When the aqueous cleavage of the Y-O bond of Y(OH)2(H2O)-OY(OH)2(H2O) (a cluster model of Y2O3) by water (3 further explicit waters, in pure water, hydrolysis) is calculated with ωB97M-V/C-PCM//B3LYP-D4 (remark: this method missed its lab check; includes the metal's uptake of water; the metal may hold too few waters; forms with a further bridge, which can be much lower, were left out), the Gibbs free energy of the reactant complex relative to the separated reactants at 25 °C is -122.8 kJ/mol, the ΔG‡ (Y–O cleavage, 25 °C, vs. separated reactants) is -72.7 kJ/mol and the G(product complex) − G(separated reactants) at 25 °C is -82.2 kJ/mol.
We ran ωB97M-V/SMD//B3LYP-D4 on Zn–Se bond cleavage in Zn(OH)(H₂O)₂-SeH (a cluster model of ZnSe) by OH⁻ in aqueous solution (with 3 extra water molecules treated explicitly, 1 mol L⁻¹ etchant, via hydrolysis) (remark: this method missed its lab check; includes the metal's uptake of water; the metal may hold too few waters) and found that its Gibbs free energy of the reactant complex relative to the separated reactants at 25 °C is -28.5 kJ/mol, its Gibbs free energy of the transition state (Zn–O formation, Zn–Se cleavage) relative to the separated reactants at 25 °C is 12.5 kJ/mol and its G(product complex) − G(separated reactants) at 25 °C is 4.4 kJ/mol.
When Si–Si hydrolysis of Si(SiH₃)₂F-SiH₃ (silicon cluster model, aqueous, NH₃-assisted) (extra explicit waters: 3, etchant: 1 M, mechanism: associative) is calculated with ωB97M-V/C-PCM//B3LYP-D4 (remark: this method missed its lab check), the Gibbs free energy of the reactant complex relative to the separated reactants at 25 °C is 22.8 kJ/mol, the ΔG at 25 °C from the separated reactants to the first transition state (Si–O bond formation with hydrogen transfer) is 33.1 kJ/mol, the relative Gibbs energy of intermediate 1 (adduct, 25 °C, separated reactants = 0) is 25.0 kJ/mol, the ΔG(separated reactants → TS2) for Si–Si bond cleavage at 25 °C is 50.3 kJ/mol, the Gibbs free energy of the second intermediate (bond cleaved, new group on the central atom) relative to the separated reactants at 25 °C is 48.3 kJ/mol and the G(product complex) − G(separated reactants) at 25 °C is -73.6 kJ/mol.